DFT results

crystal	system	functional	remark	result
a stack of α-In2Se3-type In2S3 (fourfold side down), α-In2Se3-type In2S3 (fourfold side down) and α-In2Se3-type In2S3 (fourfold side up) (bottom to top) in AbBcA BcCaB CbAaC stacking	sites lettered from the bottom, anions in capitals	DFT (LDA)	not checked against measurements; rough, as the gap is nearly or fully closed	spacing between the facing atomic planes of layers 1 and 2 (from the bottom) 2.737 Å; spacing between the facing atomic planes of layers 2 and 3 (from the bottom) 2.744 Å
an 8-layer stack of WS2 in AbA BcB CaC AbA BcB CaC AbA BcB stacking	sites lettered from the bottom, anions in capitals	rev-vdW-DF2	not checked against measurements	spacing between the facing atomic planes of layers 1 and 2 (from the bottom) 3.051 Å; spacing between the facing atomic planes of layers 2 and 3 (from the bottom) 3.050 Å; spacing between the facing atomic planes of layers 3 and 4 (from the bottom) 3.050 Å; spacing between the facing atomic planes of layers 4 and 5 (from the bottom) 3.050 Å; spacing between the facing atomic planes of layers 5 and 6 (from the bottom) 3.050 Å; spacing between the facing atomic planes of layers 6 and 7 (from the bottom) 3.050 Å
5-layer stack of WSe2 in AbA BcB AbA BcB CaC stacking	stacking written from the bottom layer up, anion sites capitalized	optB86b-vdW	not checked against measurements	spacing between the facing atomic planes of layers 1 and 2 (from the bottom) 3.196 Å; spacing between the facing atomic planes of layers 2 and 3 (from the bottom) 3.198 Å; spacing between the facing atomic planes of layers 3 and 4 (from the bottom) 3.198 Å; spacing between the facing atomic planes of layers 4 and 5 (from the bottom) 3.197 Å
5-layer stack of BN in Ab Bc Ca Ab Ca stacking	stacking written from the bottom layer up, anion sites capitalized	rev-vdW-DF2	not checked against measurements	spacing between the facing atomic planes of layers 1 and 2 (from the bottom) 3.272 Å; spacing between the facing atomic planes of layers 2 and 3 (from the bottom) 3.261 Å; spacing between the facing atomic planes of layers 3 and 4 (from the bottom) 3.261 Å; spacing between the facing atomic planes of layers 4 and 5 (from the bottom) 3.272 Å
4-layer stack of WSi2N4 in AbBcBbA BcCaCcB CaAbAaC AbBcBbA stacking	stacking written from the bottom layer up, anion sites capitalized	DFT (LDA)	not checked against measurements	spacing between the facing atomic planes of layers 1 and 2 (from the bottom) 2.999 Å; spacing between the facing atomic planes of layers 2 and 3 (from the bottom) 2.998 Å; spacing between the facing atomic planes of layers 3 and 4 (from the bottom) 2.999 Å
5-layer stack of MoS2 in AbA BcB CbC AcA CbC stacking	stacking written from the bottom layer up, anion sites capitalized	DFT (LDA)	not checked against measurements	spacing between the facing atomic planes of layers 1 and 2 (from the bottom) 2.893 Å; spacing between the facing atomic planes of layers 2 and 3 (from the bottom) 2.926 Å; spacing between the facing atomic planes of layers 3 and 4 (from the bottom) 2.898 Å; spacing between the facing atomic planes of layers 4 and 5 (from the bottom) 2.895 Å
MoSe$_{2}$ (4 layers, stacked AbA BcB CaC AbA)	stacking written from the bottom layer up, anion sites capitalized	rev-vdW-DF2	not checked against measurements	spacing between the facing atomic planes of layers 1 and 2 (from the bottom) 3.154 Å; spacing between the facing atomic planes of layers 2 and 3 (from the bottom) 3.154 Å; spacing between the facing atomic planes of layers 3 and 4 (from the bottom) 3.154 Å
3L WSe$_{2}$/MoSe$_{2}$/WSe$_{2}$ (AbA BcB CbC, bottom → top)	site order bottom to top, uppercase = anion, coherently strained layers	optB86b-vdW	not checked against measurements	spacing between the facing atomic planes of layers 1 and 2 (from the bottom) 3.180 Å; spacing between the facing atomic planes of layers 2 and 3 (from the bottom) 3.181 Å
5-layer stack of InSe in AbbA CaaC AbbA CaaC AbbA stacking	stacking written from the bottom layer up, anion sites capitalized	optB86b-vdW	not checked against measurements	spacing between the facing atomic planes of layers 1 and 2 (from the bottom) 3.011 Å; spacing between the facing atomic planes of layers 2 and 3 (from the bottom) 3.008 Å; spacing between the facing atomic planes of layers 3 and 4 (from the bottom) 3.008 Å; spacing between the facing atomic planes of layers 4 and 5 (from the bottom) 3.011 Å
3-layer stack of GaS in AbbA BaaB AbbA stacking	stacking written from the bottom layer up, anion sites capitalized	optB86b-vdW	not checked against measurements	spacing between the facing atomic planes of layers 1 and 2 (from the bottom) 3.146 Å; spacing between the facing atomic planes of layers 2 and 3 (from the bottom) 3.146 Å
a 5-layer stack of H-MoTe2 in AbA BcB CaC AbA BcB stacking	sites lettered from the bottom, anions in capitals	rev-vdW-DF2	not checked against measurements	spacing between the facing atomic planes of layers 1 and 2 (from the bottom) 3.438 Å; spacing between the facing atomic planes of layers 2 and 3 (from the bottom) 3.440 Å; spacing between the facing atomic planes of layers 3 and 4 (from the bottom) 3.440 Å; spacing between the facing atomic planes of layers 4 and 5 (from the bottom) 3.439 Å
a 3-layer stack of α-In2Se3 (fourfold side down) in AbBcA BcCaB CaAbC stacking	sites lettered from the bottom, anions in capitals	r2SCAN+rVV10	rough, as the gap is nearly or fully closed	spacing between the facing atomic planes of layers 1 and 2 (from the bottom) 3.058 Å; spacing between the facing atomic planes of layers 2 and 3 (from the bottom) 3.057 Å
a stack of WS2, MoS2 and WS2 (bottom to top) in AbA CaC AcA stacking	sites lettered from the bottom, anions in capitals, strained to a common lattice	DFT (LDA)	not checked against measurements	spacing between the facing atomic planes of layers 1 and 2 (from the bottom) 2.920 Å; spacing between the facing atomic planes of layers 2 and 3 (from the bottom) 2.936 Å
3-layer stack of GaSe in AbbA BccB AbbA stacking	stacking written from the bottom layer up, anion sites capitalized	r2SCAN+rVV10	-	spacing between the facing atomic planes of layers 1 and 2 (from the bottom) 3.306 Å; spacing between the facing atomic planes of layers 2 and 3 (from the bottom) 3.306 Å